compound & space group & case & functional & remark & result & experimental value \\
\hline
Y2ScCu3O6 & C2/m & - & hybrid DFT (HSE06) & - & calculated energy band gap 3.8 eV & - \\
trigonal VMo₂S₅Se & P3m1 & - & r²SCAN+D3(BJ) & without LO-TO splitting & highest Γ-point phonon frequency 469 1/cm & - \\
tetragonal intermetallic Au₃Al₂ & I4/mmm & - & hybrid DFT (HSE06) & - & calculated energy band gap 0.0 eV & - \\
hexagonal intermetallic Ag₂Cu₃In & P6̄2m & - & hybrid DFT (HSE06) & - & calculated energy band gap 0.0 eV & - \\
cubic ordered Rb₀.₅K₀.₅Br & Fm3̄m & at the lattice parameters of RbKCl₂ & DFT (r2SCAN) & - & softest optical mode frequency at q = 0 (negative if unstable) 113.0 1/cm & - \\
rhombohedral ordered Ga₀.₅Al₀.₅P₀.₅Sb₀.₅ & R3m & - & DFT (PBEsol) & - & ΔHf -0.3 eV atom⁻¹ & - \\
orthorhombic intermetallic Y₂TiIn₂ & Immm & at the lattice parameters of Y₂ScIn₂ & AM05 & doubtful: a missing or small moment may come from starting with too little spin, or none & density of states N(E) averaged over approximately EF ± 0.2 eV 1.511 states/eV per atom; largest single-site spin moment (m_max) 0.000 μB & - \\
tetragonal intermetallic TaPd & P4/nmm & - & hybrid DFT (HSE06) & - & ΔHf -0.5 eV atom⁻¹ & - \\
MgNdPtGe2 & I-4m2 & - & PBEsol+SOC & - & total magnetic moment per atom 0.7 μB/atom & - \\
HfSiO4 & I41/amd & +4.5% shear strain between [110] and [001] & hybrid DFT (HSE06) & - & calculated energy band gap 6.7 eV & unstrained HfSiO4 (amorphous): band gap 6.0 eV \\
hexagonal Sr₃As₂P & P6̄2m & - & DFT (r2SCAN) & - & directionally averaged hole effective mass (harmonic mean) 0.595 mₑ; largest normal-mode wavenumber at the simulation cell's Brillouin-zone center 400.4 1/cm & - \\
tetragonal AgH₄MoNO₄ & I4̄ & - & DFT (LDA) & - & calculated Eg^dir 2.984 eV & - \\